DFT results

Crystal; System; Method; Remark; Average length of the bonds undergoing the stretching vibration [Å]
α-cristobalite SiO2(101) slab bearing 4.9 single silanols (≡Si-OH) per square nanometer of surface; band of the symmetric C-H stretch of CH3 bonded to C (3 modes per cell) at the reacting site after the step O-HfCl3* + tBuOH → O-HfCl2(OtBu)* + HCl (earlier: HfCl4 binds at O-H and loses Cl as HCl), slab model with a cell area of 1.6 nm²; rev-vdW-DF2; the product may have lower forms; 1.102